Computed values

According to r2SCAN+SOC, the (010) face of Ru3GaAl2 in Cmmm, orthorhombic (6.3 Å slab) has a WF of 4.81 eV.